Within DFT (PBEsol), Sr4PbTe3Se2 (space group No. 8) is found to have a theoretical energy gap of 1.86 eV. HfSiGe2O8 (space group No. 47) was studied in r²SCAN+rVV10, where its theoretical energy gap equals 2.24 eV.